{"compound": "monoclinic HfO2", "system": "W_{Hf}–Sn_{Hf} complex, charge -1, spin 1/2, about C1 symmetry, nucleus: O with 3 Hf at 2.09 to 2.20 Å and 1 Sn at 2.39 Å, 4.11 Å from the atom with the most spin", "method": "PBEsol on HSE06 geometries", "remark": "this charge is never the stable one; may be spin-contaminated", "isotropic ¹⁷O hyperfine coupling a [MHz]": 30.5, "axial ¹⁷O hyperfine coupling b (A∥ = a + 2b) [MHz]": 2.96, "quadrupole coupling eQVzz/h of ¹⁷O [MHz]": -1.16, "net spin on the atom (in its Voronoi cell) [electrons]": -0.030}